First-principles data

crystal	space group	system	method	207 nm extinction ratio as a wire-grid polarizer [dB]	optical transmission through the wire-grid polarizer (WGP) at 207 nm [%]
W2CrLi2O8	P-1	gap: HSE06, wavelength: 207, period: 107, width: 32, height: 161	Meep, on r2SCAN+U with the gap of HSE06	40.4	28